DFT results

Q: What does PBEsol (partly with r2SCAN force constants) + T-matrix and Boltzmann transport give for Fe at the C position in 4H-carborundum (4H, C k site, charge state +2, 2 unpaired electrons, off-site Fe, free-carrier scattering neglected, defect concentration 1×10²⁰ cm⁻³) (remark: the same calculation in r2SCAN missed its lab check on dopants that give free carriers; leaves out scattering by the defect's spin or reorientation; from a small supercell, whose images affect the defect strongly; rough, as it relaxed to another structure than r2SCAN's; that move may be an artifact of one k-point; sensitive to a small gap between the defect's levels)?
A: The ⟨τ_ph-def⁻¹⟩ at 2 THz (mass difference only) is 0.22 ns⁻¹, the ⟨τ_ph-def⁻¹⟩ at 3 THz (mass difference only) is 1.4 ns⁻¹, the ⟨τ_ph-def⁻¹⟩ at 4 THz (mass difference only) is 5.9 ns⁻¹, the ⟨τ_ph-def⁻¹⟩ at 6 THz (mass difference only) is 82 ns⁻¹, the ⟨τ_ph-def⁻¹⟩ at 8 THz (mass difference only) is 93 ns⁻¹ and the ⟨τ_ph-def⁻¹⟩ at 12 THz (mass difference only) is 47 ns⁻¹.